## a Si vacancy near the interface of HfO2 on Si(001), 1.6 Å into the Si from interface 2, the lower (001) face of Si against HfO2, at a site bonded to 4 Si
HISS results
remark: one site in one model; a nearby site is lower; a lower state of another sort isn't counted; includes a wider rearrangement of the stack; not converged with the cell's size; a charge may be bound only by the small cell; the same calculation in HSE06 missed its lab check
effective Hubbard correlation energy U of the defect at charge -1: 0.90 eV

## an O vacancy near the interface of HfO2 on GaN(0001), 3.7 Å into the amorphous HfO2 from interface 1, the Ga face, (0001), of GaN against HfO2, at a site bonded to 3 Hf
HSE06 hybrid DFT results
remark: one site in one model; includes a wider rearrangement of the stack; not converged with the cell's size; a lower structure may be missing; this method missed its lab check
effective Hubbard correlation energy U of the defect at charge +1: 0.36 eV

## interstitial O in amorphous In-Ga-Zn oxide (In:Ga:Zn = 3:1:1), at a site where it rests at charge 0 as a peroxide ion, with O bonded to In at 2.26 Å, In at 2.29 Å, In at 2.31 Å, and O bonded to In at 2.27 Å, In at 2.28 Å
HSE06 (relaxed in HSE06) results
remark: a learned potential made the glass; not checked against measurements, and a related check on crystals missed; one site in one model; includes a lasting rearrangement of the glass
effective two-electron correlation energy (U_eff): -0.48 eV

## V_O near the a-La$_2$O$_3$/a-SiO$_2$ interface, a-SiO$_2$ side, 3.3 Å from interface 1, site with 2 Si nearest neighbors
r2SCAN meta-GGA results
remark: one site in one model; not converged with the cell's size; the same calculation in HSE06 missed its lab check
effective Hubbard correlation energy U of the defect at charge -1: -0.72 eV

## Ga vacancy near the SiO$_2$/Al$_{0.25}$Ga$_{0.75}$N interface, polar faces, 5.8 Å into the Al$_{0.25}$Ga$_{0.75}$N from interface 1, the metal face, (0001), of Al$_{0.25}$Ga$_{0.75}$N against SiO$_2$, site bonded to 4 N
r2SCAN meta-GGA results
remark: one site in one model; the defect moves or rebonds away from this site; not converged with the cell's size; an unsure charge correction; a broken-symmetry spin state; the same calculation in HSE06 missed its lab check
effective Hubbard correlation energy U of the defect at charge +2: -0.10 eV

## C_i near the a-Al$_2$O$_3$/a-InGaZn$_4$O$_7$ interface, 5.7 Å into the amorphous InGaZn4O7 from interface 2, bonded to 3 O at charge +4, bonded to 1 In + 2 O at charge +2
TASK results
remark: one site in one model; includes a wider rearrangement of the stack; not converged with the cell's size; an unsure charge correction; its depth differs with its charge; the same calculation in HSE06 missed its lab check
effective Hubbard correlation energy U of the defect at charge +3: -3.02 eV

## interstitial O close to the interface of Al$_2$O$_3$ on the As-terminated (001) surface of In$_{0.5}$Ga$_{0.5}$As, 3.1 Å into the In0.5Ga0.5As from interface 1, the upper As-terminated (001) face of In0.5Ga0.5As against Al2O3, bonded to 1 As + 1 Ga at charge 0, bonded to 1 Al + 1 Ga at charge -2
HSE06 hybrid DFT results
remark: one site in one model; not converged with the cell's size; its depth differs with its charge; this method missed its lab check
effective Hubbard correlation energy U of the defect at charge -1: -0.31 eV

## an interstitial O2 molecule in amorphous Ga-Zn oxide (Ga:Zn = 2:1), mean over sites beside voids
HSE06 (relaxed in HSE06) results
remark: a learned potential made the glass; not checked against measurements, and a related check on crystals missed
effective two-electron correlation energy (U_eff): 0.13 eV